## bare bixbyite Y₂O₃(111) slab, etch step *OH + *OH → *O + H2O(g) (H2O forming from OH and a neighbouring OH; once the site has reacted with 2 HBr), 1.94 nm² supercell
HSE06-D3(BJ)//r2SCAN+rVV10 results
remark: the saddle may be that of another motion
calculated thin-slab bandgap (transition state, surface states included): 4.36 eV

## first intermediate in the aqueous cleavage of the Si-N bond of Si(NH2)2(OH)-NH2 (a cluster model of silicon nitride) by HO2⁻ (keeping its O-O bond), 3 further explicit waters, etchant at 1 mol/L, associative path; at this point: adduct
ωB97M-V/SMD//B3LYP-D4 results
WBI of the Si–N bond to the leaving group: 0.71
partial charge on the central Si from IAO population analysis: 1.73 e
q_IAO(leaving N): -1.00 e

## HfSiO4 (I41/amd), B on Si's site next to interstitial H, charge -1, spin 1/2, about C1 symmetry, nucleus: H with 1 O at 0.97 Å, part of the defect, 2.1 Å from the atom with the most spin
PBEsol on HSE06 geometries results
remark: this charge is never the stable one
¹H Fermi contact coupling: 0.00 MHz
T(¹H) (A∥ = A_iso + 2T): 2.20 MHz
Voronoi atomic spin population ρ: 0.004 electrons

## α-Al₂O₃, defect pair of a missing oxygen atom and an yttrium atom occupying an aluminum lattice site, charge +1, spin 1/2, about C1 symmetry, nucleus: O with 4 Al at 1.88 to 2.09 Å, 1.94 Å from the atom with the most spin
DD-PBE0 on HSE06 geometries results
¹⁷O Fermi contact term: -18.8 MHz
electron–nuclear dipolar coupling constant T for ¹⁷O (A∥ = A_iso + 2T): -4.11 MHz
¹⁷O quadrupole coupling constant: 1.18 MHz
Voronoi atomic spin population ρ: 0.030 electrons

## monoclinic HfO₂, defect pair of an aluminum atom occupying a hafnium lattice site and an aluminum atom occupying a hafnium lattice site, charge -1, spin 1/2, about C1 symmetry, nucleus: Hf with 7 O at 2.02 to 2.32 Å, 2.18 Å from the atom with the most spin
r2SCAN on HSE06 geometries results
remark: this charge is never the stable one
Voronoi atomic spin population ρ: -0.005 electrons

## hydrolytic cleavage of the silicon–germanium bond of the SiGe model compound SiH₂(GeH₃)-GeH₃ by H2O in an aqueous medium, direct mechanism in pure water, no adduct, 2 extra explicit H2O
r2SCAN-D4/SMD//B3LYP-D4 results
remark: this method missed its lab check
free energy of the pre-reaction complex with respect to the isolated reactants at 25 °C: 19.4 kJ mol⁻¹
Gibbs free energy of the intermediate (bond cleaved, new group on the central atom) relative to the separated reactants at 25 °C: 96.9 kJ mol⁻¹
G_rel of the product complex (25 °C, reference: infinitely separated reactants): -27.8 kJ mol⁻¹

## 4H-SiC, defect pair of hydrogen in an interstitial position and a phosphorus atom occupying a carbon lattice site, C site with quasi-cubic stacking, spin magnetic moments of 1 μB in the +1 charge state and 0 μB in the 0 charge state, with the +1 state in a metastable atomic configuration
DD-r2SCAN results
remark: one charge is never the lowest (negative U); such values missed their lab check
energy released on relaxing charge state +1 from the equilibrium geometry of charge state 0 to its own: 0.46 eV
Huang–Rhys factor S for relaxation in charge state +1 from the geometry of charge state 0: 6.9
ħΩ (charge +1, +1/0 configuration coordinate): 60 meV
energy released on relaxing charge state 0 from the equilibrium geometry of charge state +1 to its own: 0.74 eV
Huang–Rhys factor S for relaxation in charge state 0 from the geometry of charge state +1: 8.7
ħΩ (charge 0, +1/0 configuration coordinate): 81 meV

## Ca/W co-doped tetragonal ZrO₂ (P42/nmc) with 6.25% Ca and 6.25% W on the cation sites, fully relaxed Zr₂₈Ca₂W₂O₆₄ supercell, one special quasi-random structure
PBEsol results
remark: the same calculation in r2SCAN+rVV10 missed its lab check
ΔE vs. Pca2_1: -3.0 meV per formula unit

## amorphous oxide with a metal composition of In:Ga:Zn = 2:3:1, O atom (neighbours Ga at 1.84 Å (which has 4 O), Ga at 1.87 Å (4 O), In at 2.17 Å (5 O); 2.86 Å from the defect) at an O vacancy (charge +2; the missing O was bonded to 2 Ga and 1 Zn; nearest metals Zn at 2.2 Å, In at 2.5 Å, Ga at 2.7 Å, Ga at 3.0 Å and Zn at 3.2 Å), spectral broadening 1 eV, measured ZnO peak used as the energy calibration standard
LAK with a full core hole on r2SCAN geometries results
remark: such values missed their lab check; a learned potential made the glass
leading-edge position of the O K-edge XAS at σ_abs = 0.25 Mb: 532.75 eV
centroid energy of the O K-edge absorption spectrum between 528 and 548 eV: 538.36 eV
energy position of peak 1 of 3 in the O K-edge X-ray absorption near-edge structure: 534.5 eV
O K-edge photoabsorption peak location (no. 2 of 3): 543.1 eV
position of the 3rd of 3 oxygen K-edge X-ray absorption peaks: 545.5 eV

## reaction AlH(hfac)* → Al(hfac)* + H* on Al/Cu-terminated θ-CuAl2(101), hfac: hexafluoroacetylacetonate
RPBE//rev-vdW-DF2 results
remark: this method puts whole depositions too far uphill
reaction energy at infinite separation of the adsorbed species: -0.01 eV

## InGaZnO₄ (indium gallium zinc oxide), O primary knock-on atom (PKA), layered, Ga/Zn-ordered, axes b < a < c, PKA bonded to 1 Ga and 3 In, 182-atom supercell, 0 K, recoil ~3° off [010], 43° from the closest bond direction, impact parameter 0.2 Å to the O atom 3.3 Å ahead
r2SCAN molecular dynamics results
peak displacement of the struck atom (11.9 eV recoil): 2.50 angstrom
peak displacement of the struck atom (14.3 eV recoil): 3.06 angstrom
peak displacement of the struck atom (17.2 eV recoil): 4.66 angstrom

## V_O near the Al₂SiO₅/GaN(0001) interface, 0.8 Å into the amorphous Al2SiO5 from interface 1, the Ga face, (0001), of GaN against Al2SiO5, at a site bonded to 2 Al + 1 Ga, Fermi level at the VBM of GaN, against O2 molecules
HISS results
remark: one site in one model; not checked against measurements
E^f (q = +1): 2.36 eV
E^f (q = 0): 5.64 eV

## β-Si₃N₄ (0001) with surface densities of 6.0 nm⁻² for NH₂ and 6.0 nm⁻² for NH, C atom (in a molecule with no bond to the surface; bonded to 3 H and C; one of 3 alike) of intact adsorbed tBuCOOH, adsorption density 0.67 nm⁻²
PBEsol ΔSCF on r2SCAN+rVV10 geometries results
remark: not checked against measurements
core-level C 1s binding-energy shift (relative to C bonded to 3 H and C in gaseous tBuCOOH, a mean over 3 such atoms): -1.80 eV

## amorphous SiO2 with 1.4 free OH per nm², etch step (*O)3Si(OH) + HF(g) + NH3(g) → (*O)2SiF(OH) + *OH + NH3(g) (HF breaking the Si-O back bond, with NH3 as the proton's relay), at the Si that starts bonded to O at 1.62, O at 1.63, O at 1.65 and O at 1.66 Å, whose 1.66 Å bond breaks, 1.45 nm² cell
HSE06-D3(BJ)//r2SCAN+rVV10 with a ωB97M-V cluster correction results
remark: not checked against measurements; one patch of a glass that a learned potential made; one site of one small amorphous model; other bonds change too; the surface is metastable, as it has a lower form
overall reaction energy (isolated reactants to isolated products): -2.01 eV
energy required to desorb the volatile reaction product: 0.68 eV

## As_2O≡Ga• defect near the interface of Al₂O₃ on cation-ended In₀.₅Ga₀.₅As(001), 0.5 Å into the In0.5Ga0.5As from interface 1, the upper cation-terminated (001) face of In0.5Ga0.5As against Al2O3, total charge 0, reaction: Ga-H + HF → Ga-F + H2
r2SCAN + transition-state theory with a kT/h prefactor results
remark: one path at one site in one model; not checked against measurements
log10 of the ZPE-corrected forward rate constant in s⁻¹ at 125 °C: 9.1
log10 of the ZPE-corrected forward rate constant in s⁻¹ at 400 °C: 10.9
log10 kr (s⁻¹, ZPE-corrected, T = 125 °C): 0.1
log10 kr (s⁻¹, ZPE-corrected, T = 400 °C): 5.5

## Si(100)-(2×1):H with one H bonded to each Si of every dimer, band of the O-C stretch of CH3 bonded to O (mixed with the rock of CH3 bonded to O; one mode per cell) at the reacting site after the step Si-H* + Hf(MeCp)2Me(OMe) → Si-Hf(MeCp)2(OMe)* + CH4, 1.2 nm² supercell
r2SCAN+rVV10 results
remark: not checked against measurements; the product may have lower forms
absolute IR intensity A per cell (E-field perpendicular to the surface): 6.5 km/mol

## c-BN, gadolinium atom occupying a boron lattice site
HSE06 results
shortest Gd–N separation, defect charge +1: 1.96 angstrom
displacement of Gd from the lattice site in charge state +1: 0.21 angstrom
shortest Gd–N separation, defect charge 0: 1.97 angstrom
displacement of Gd from the lattice site in charge state 0: 0.03 angstrom

## GaN (gallium nitride), defect pair of a missing nitrogen atom and a calcium atom occupying a gallium lattice site, q = +1, S = 1/2, approximate Cs symmetry
r2SCAN on HSE06 geometries results
summed spin population Σρ(Ca): 0.12 electrons
summed spin population Σρ(Ga): 0.53 electrons
summed spin population Σρ(N): 0.35 electrons

## bilayer of SnSSe (S-Sn-Se from the bottom) midway between AbC AbC and AbC BcA stacking, anion positions in capital letters, lowest atomic plane first
LDA results
remark: not checked against measurements
stacking energy relative to AbC AbC: 37.13 meV per unit cell
d_int (distance between the layers' facing atomic planes): 2.982 angstrom
out-of-plane potential difference (top minus bottom, in vacuum): 499.2 mV

## Ni(CH₂CHCH₂) adsorbate on Ni₂Al₃(101̄1), Al-terminated
rev-vdW-DF2 results
net QTAIM charge on the adsorbate: -2.06 e
ΔΦ_ads at an area of 1.21 nm² per adsorbate: -0.07 eV
highest adsorbate normal-mode frequency (harmonic approximation): 3128 cm⁻¹

## GaAs (F-43m) with Hf replacing 3.12% of the Ga atoms (6.9×10²⁰ cm⁻³), neutral dopants on a regular lattice, r2SCAN cell of the dopant-free crystal, SOC off
LAK on r2SCAN geometries results
remark: not checked against measurements
mean energy of the 2nd-lowest spin-majority Hf d-like level in the CB above the VB edge: 2.35 eV
bottom of the second-lowest majority-spin Hf d level in the conduction band above the valence band edge: 2.03 eV
top of the second-lowest majority-spin Hf d level in the conduction band above the valence band edge: 2.50 eV
filling fraction of the second-lowest Hf d level in the conduction band for the majority spin: 0.0 %
Hf-projected weight of the second-lowest majority-spin Hf d level within the conduction band: 30 %

## bare Ir(111) slab, surface Ir atom (bonded to 9 Ir, and to W of the adsorbate; level with the adsorbate-free surface's top heavy atom) beside intact adsorbed WOCl4, adsorption density 0.98 nm⁻²
r2SCAN on r2SCAN+rVV10 geometries results
remark: partly dissociated, with a bond stretched by over 18%; at best metastable, as a reacted form is lower
Ir Bader charge (ground state): -0.23 e
Bader charge of Ir with the core hole (hole charge included): -0.37 e

## SiI3CH3 adsorbed on Si/Ti-terminated C54-TiSi2(131) (axes a < b < c)
r2SCAN+rVV10//rev-vdW-DF2 results
remark: the same calculation in rev-vdW-DF2 missed its lab check on binding energies; an adsorbate has partly split; some starts fell apart, so it may be short-lived
adsorption free energy in the harmonic approximation at 200 °C and 10 Pa: -1.34 eV
adsorption free energy in the harmonic approximation at 300 °C and 10 Pa: -1.08 eV
adsorption free energy in the harmonic approximation at 400 °C and 10 Pa: -0.83 eV

## amorphous In2O3, O atom (neighbours In at 2.10 Å (which has 6 O), In at 2.15 Å (6 O), In at 2.18 Å (5 O), In at 2.45 Å (6 O); 2.57 Å from the defect) at interstitial H (charge -1; as H on metal; nearest metals In at 1.9 Å, In at 2.0 Å, In at 2.8 Å, In at 3.3 Å and In at 3.6 Å)
LAK ΔSCF on r2SCAN geometries results
remark: not checked against measurements; a learned potential made the glass; usually not the lowest form at this charge; without the cell's charged background, about 0.2 eV higher per unit of positive charge
O 1s XPS binding energy shift vs. the mean over O atoms in the defect-free film: -0.74 eV

## inward N transport at the spin-polarized, ferromagnetic Ni(111) surface, θ_N = 4.2 nm⁻² (2 atoms/cell), least-bound atom, IS: lowest subsurface minimum at depth ≤ 2.15 Å, FS: lowest minimum at depth 2.15–4.3 Å, rest of the adlayer still adsorbed
rev-vdW-DF2 results
remark: not checked against measurements; not the effective barrier, as the route passes a lower minimum that would trap the atom
ETS − EIS without zero-point energy: 1.96 eV

## gaseous BEtCl, name: chloro(ethyl)boron
binary-encounter-Bethe (BEB) theory on G0W0 levels//ωB97X-D3(BJ) results
remark: this method missed its lab check
peak total electron-impact ionisation cross-section: 11.4 Å²

## amorphous In-Ga-Zn oxide (In:Ga:Zn = 4:1:1), In atom (bonded to 5 O; 3.57 Å from the defect) at an O vacancy (charge +2; the missing O was bonded to 3 In and 1 Ga; nearest metals Ga at 2.3 Å, In at 2.6 Å, In at 2.6 Å, In at 2.6 Å and Zn at 2.7 Å)
HSE06 on r2SCAN geometries results
remark: such values missed their lab check, which had only other elements; a learned potential made the glass
¹¹⁵In nuclear quadrupole coupling constant (C_Q): 197 MHz

## aqueous-phase HF attack cleaving the Mo–N linkage of the MoO₂(OH)-NHMoO₂OH cluster representing an oxidized molybdenum nitride surface, pathway with the entering group first bound to the metal, at 1 M etchant with 3 more explicit waters
ωB97M-V/SMD//B3LYP-D4 results
remark: this method missed its lab check; the metal has fewer neighbors than in many solids, so may react far more easily than its film; the metal may hold too few waters; ωB97M-V's barriers on metals are below measured ones; forms with a further bridge, which can be much lower, were left out
ΔG‡ component at 25 °C from the electronic energy in vacuum: -53.2 kJ mol⁻¹
implicit solvation contribution to the free energy barrier at 25 °C: 86.7 kJ mol⁻¹
ZPE part of the Gibbs barrier (25 °C): -11.1 kJ mol⁻¹
thermal enthalpy part of the Gibbs energy barrier at 25 °C: 0.3 kJ mol⁻¹
contribution of the entropy of activation to ΔG‡ at 25 °C (−TΔS‡): -1.9 kJ mol⁻¹

## interstitial H in amorphous In-Zn oxide (In:Zn = 5:1), 174-atom sample no. 3
DD-PBE0 + transition-state theory with r2SCAN prefactors results
remark: a learned potential made the glass; the activation energy is too high, to judge by measurements; corrected for the glass's own relaxation
lg(D / cm² s⁻¹) at 400 °C, Fermi level at EC, with trapping at charge -1: -9.3

## amorphous oxide of Ga and Zn in the atomic ratio 2:1, Zn atom (bonded to 4 O; 3.85 Å from the defect) at an O vacancy holding one H (charge +1; as H on metal; the missing O was bonded to 3 Ga; nearest metals Ga at 1.8 Å, Ga at 1.9 Å, Ga at 2.8 Å, Ga at 3.5 Å and Ga at 3.7 Å)
HSE06 on r2SCAN geometries results
remark: such values missed their lab check; a learned potential made the glass; includes a lasting rearrangement of the glass
C_Q (e²qQ/h) of ⁶⁷Zn: 12.6 MHz

## zinc-blende InP (F-43m), O on P's site next to O on P's site, charge +2, C2v symmetry, local vibrational mode: the 3rd highest of 6, shared by the defect's O and O
r2SCAN results
remark: the structure may be metastable in r2SCAN
mode frequency (harmonic): 384 cm⁻¹
harmonic frequency calculated in the 64-atom host supercell with one k-point: 385 cm⁻¹
harmonic frequency with ¹⁸O replacing ¹⁶O at both O sites of the defect: 365 cm⁻¹

## bare Cu(100) slab, C atom (bonded to 2 H, C and S) of intact adsorbed EtSH, adsorption density 0.99 nm⁻²
r2SCAN ΔSCF on r2SCAN+rVV10 geometries results
remark: not checked against measurements
core-level C 1s binding-energy shift (relative to C bonded to 2 H, C and S in gaseous EtSH, after adding the adsorbate-free surface's work function): -1.42 eV
initial-state part of the C 1s shift (relative to C bonded to 2 H, C and S in gaseous EtSH, after adding the adsorbate-free surface's work function): 1.38 eV
final-state (screening) part of the C 1s shift (relative to C bonded to 2 H, C and S in gaseous EtSH, after adding the adsorbate-free surface's work function): -2.80 eV